At the r2SCAN shifted to the HSE06 gap level, La$_{2}$O$_{5}$Ti in Pnma, #62 shows a photon energy at which the direct absorption coefficient reaches 1 μm⁻¹ of 5.30 eV, a computed absorption onset energy minus bandgap of 0.17 eV, a photon energy at which the direct absorption coefficient reaches 10 μm⁻¹ of 5.47 eV, a direct optical absorption coefficient α at λ = 589 nm of 0.00 per μm and a photovoltaic efficiency limit of a 0.5 μm film from direct optical transitions of 0.0 %. At the r2SCAN+rVV10 shifted to the HSE06 gap level, Be$_{2}$Cl$_{8}$KSc in R$\bar{3}$, #148 shows a photon energy at which the direct absorption coefficient reaches 1 μm⁻¹ of 4.40 eV, a computed absorption onset energy minus bandgap of 0.04 eV, a photon energy at which the direct absorption coefficient reaches 10 μm⁻¹ of 5.22 eV, a direct optical absorption coefficient α at λ = 589 nm of 0.00 per μm and a photovoltaic efficiency limit of a 0.5 μm film from direct optical transitions of 0.0 %. At the r2SCAN+rVV10 shifted to the HSE06 gap level, CH$_{2}$N$_{5}$Rb in Pnma, #62 shows a photon energy at which the direct absorption coefficient reaches 1 μm⁻¹ of 5.59 eV, a computed absorption onset energy minus bandgap of 0.05 eV, a photon energy at which the direct absorption coefficient reaches 10 μm⁻¹ of 5.65 eV, a direct optical absorption coefficient α at λ = 589 nm of 0.00 per μm and a photovoltaic efficiency limit of a 0.5 μm film from direct optical transitions of 0.0 %. At the r2SCAN shifted to the HSE06 gap level, H$_{2}$NaP in C2/c, #15 shows a photon energy at which the direct absorption coefficient reaches 1 μm⁻¹ of 3.25 eV, a computed absorption onset energy minus bandgap of 0.16 eV, a photon energy at which the direct absorption coefficient reaches 10 μm⁻¹ of 3.50 eV, a direct optical absorption coefficient α at λ = 589 nm of 0.00 per μm and a photovoltaic efficiency limit of a 0.5 μm film from direct optical transitions of 2.4 %. According to r2SCAN+U shifted to the HSE06 gap, MgNiTiO(PO4)2 in Pnma has a photon energy at which the direct absorption coefficient reaches 1 μm⁻¹ of 4.63 eV, a computed absorption onset energy minus bandgap of 0.08 eV, a photon energy at which the direct absorption coefficient reaches 10 μm⁻¹ of 5.11 eV, a direct optical absorption coefficient α at λ = 589 nm of 0.00 per μm and a photovoltaic efficiency limit of a 0.5 μm film from direct optical transitions of 0.0 %. According to r2SCAN+rVV10 shifted to the HSE06 gap, C$_{24}$H$_{30}$O$_{18}$P$_{6}$Tb$_{2}$ in P$\bar{1}$, #2 (remark: 4f levels left out) has a photon energy at which the direct absorption coefficient reaches 1 μm⁻¹ of 5.03 eV, a computed absorption onset energy minus bandgap of 0.11 eV, a photon energy at which the direct absorption coefficient reaches 10 μm⁻¹ of 5.13 eV, a direct optical absorption coefficient α at λ = 589 nm of 0.00 per μm and a photovoltaic efficiency limit of a 0.5 μm film from direct optical transitions of 0.0 %. At the r2SCAN shifted to the HSE06 gap level, RbLiCrO4 in P63 shows a photon energy at which the direct absorption coefficient reaches 1 μm⁻¹ of 4.48 eV, a computed absorption onset energy minus bandgap of 0.06 eV, a photon energy at which the direct absorption coefficient reaches 10 μm⁻¹ of 4.49 eV, a direct optical absorption coefficient α at λ = 589 nm of 0.00 per μm and a photovoltaic efficiency limit of a 0.5 μm film from direct optical transitions of 0.0 %. According to r2SCAN shifted to the HSE06 gap, La$_{3}$O$_{12}$Y$_{5}$ in P1, #1 has a photon energy at which the direct absorption coefficient reaches 1 μm⁻¹ of 5.25 eV, a computed absorption onset energy minus bandgap of 0.21 eV, a photon energy at which the direct absorption coefficient reaches 10 μm⁻¹ of 6.03 eV, a direct optical absorption coefficient α at λ = 589 nm of 0.00 per μm and a photovoltaic efficiency limit of a 0.5 μm film from direct optical transitions of 0.0 %. According to r2SCAN+rVV10 shifted to the HSE06 gap, C$_{13}$H$_{13}$ClN$_{2}$O in P$\bar{1}$, #2 has a photon energy at which the direct absorption coefficient reaches 1 μm⁻¹ of 2.77 eV, a computed absorption onset energy minus bandgap of 0.13 eV, a photon energy at which the direct absorption coefficient reaches 10 μm⁻¹ of 2.77 eV, a direct optical absorption coefficient α at λ = 589 nm of 0.00 per μm and a photovoltaic efficiency limit of a 0.5 μm film from direct optical transitions of 6.5 %. At the r2SCAN+rVV10 shifted to the HSE06 gap level, C$_{7}$H$_{8}$CdN$_{4}$O$_{5}$S in P2$_{1}$, #4 shows a photon energy at which the direct absorption coefficient reaches 1 μm⁻¹ of 5.04 eV, a computed absorption onset energy minus bandgap of 0.16 eV, a photon energy at which the direct absorption coefficient reaches 10 μm⁻¹ of 5.18 eV, a direct optical absorption coefficient α at λ = 589 nm of 0.00 per μm and a photovoltaic efficiency limit of a 0.5 μm film from direct optical transitions of 0.0 %. According to r2SCAN+U shifted to the HSE06 gap, F$_{3}$NaNi in Cmcm, #63 has a photon energy at which the direct absorption coefficient reaches 1 μm⁻¹ of 6.43 eV, a computed absorption onset energy minus bandgap of 0.14 eV, a photon energy at which the direct absorption coefficient reaches 10 μm⁻¹ of 6.72 eV, a direct optical absorption coefficient α at λ = 589 nm of 0.00 per μm and a photovoltaic efficiency limit of a 0.5 μm film from direct optical transitions of 0.0 %. At the r2SCAN+rVV10 shifted to the HSE06 gap level, LiBH4·H2O in P21/c shows a photon energy at which the direct absorption coefficient reaches 1 μm⁻¹ of 8.10 eV, a computed absorption onset energy minus bandgap of 0.14 eV, a photon energy at which the direct absorption coefficient reaches 10 μm⁻¹ of 8.57 eV, a direct optical absorption coefficient α at λ = 589 nm of 0.00 per μm and a photovoltaic efficiency limit of a 0.5 μm film from direct optical transitions of 0.0 %.